Ta₃Nb₃Pt₂ in R-3, #148, superlattice, 2/2 stacking / PET-MAD-S 1.6 (machine-learned potential) / atomic volume: 17.2 Å³ per atom
Co₂CuPtNi₂Si₆ in Pc, #7, superlattice, 2/2 stacking / PET-OMat-S (machine-learned potential) / heat of formation: -0.30 eV atom⁻¹
Cs₂MnCdBr₆ in P-6m2, #187, superlattice, 2/2 stacking / DFT-PBEsol (remark: not the ground state) / electron band mass: 2.72 mₑ
FeCl₂, sheet, 2L, θ = 180°, Cl atop Cl / HSEsol (remark: doubtful: the run may have ended in a false, metastable or unconverged electronic or spin state) / computed bandgap: 0.00 eV
PrFeGe3 in I4mm / PET-OMat-S (machine-learned potential) / atomic volume: 18.9 Å³ per atom
Ti₂W₂C₃ in C2/m, #12 / DFT (r2SCAN) / heat of formation: -0.62 eV atom⁻¹
Cr₂Co₂AlGa in Amm2, #38, superlattice, 1/1 stacking / OFR2 / net spin moment: 0.07 Bohr magnetons per atom
InSnCu₂ in P-6m2, #187, superlattice, 1/1 stacking / DFT (r2SCAN) / atomic volume: 18.4 Å³ per atom
Zr₄Mn in I4/m, #87 / MACE-MPA-0 (machine-learned potential) / K_0: 94 GPa
GeSb₂Se₄, sheet / hybrid DFT (HSE06) (remark: doubtful) / E_vac − E_CBM: 5.44 eV
Rh2Cu3Ni3 in Pmmm, 1 + 1 superlattice / DFT-PBEsol / mean nearest-neighbour (NN) distance of copper for a coordination number of 12: 2.544 Å
Ti₂PSe₂, sheet, bilayer, parallel stacking, Se over Se / rVV10 / E_vac − E_F: 5.46 eV